First-principles data

Crystal	Space group	Case	Method	Formation energy [eV/atom]
Ni3GaAs3	Pm	-	r2SCAN+rVV10	-0.31
YBi2SbTe6	P2_1/m, No. 11	-	r2SCAN+rVV10	-0.52
Nb7Ge3	P6_3/mmc, No. 194	-	DFT (r2SCAN)	-0.21
CoPd11Tl4H4	I4/mmm, No. 139	spin-unpolarized	DFT (r2SCAN)	-0.18
Rh3B2	Pmn2_1, No. 31	spin-unpolarized	DFT (r2SCAN)	-0.24
Ti6CuGa	Pmna, No. 53	-	DFT (r2SCAN)	-0.20
La3MoAs5	Pnma, No. 62	-	r2SCAN+rVV10	-1.14
La2TiAu4O2	I4/mmm, No. 139	-	DFT (r2SCAN)	-1.71
Ti4GaB7	Cmcm, No. 63	-	DFT (r2SCAN)	-0.97
Cu6W4O15	C2/m, No. 12	-	hybrid DFT (HSE06)	-1.52
ZnB2O4	R-3, No. 148	spin-unpolarized	r2SCAN+U	-2.35
NbCrP3	C2/m, No. 12	-	r2SCAN+rVV10	-0.59